Crystal & Space group & Method & Remark & NiCu₈–NiRu₈ mixing energy (I4/mmm endmembers as reference) [meV per atom] \\
\hline
NiCu₃Ru₅ & Imm2, #44 & WC & doubtful: it includes the strain energy of another functional's geometry & 129.4 \\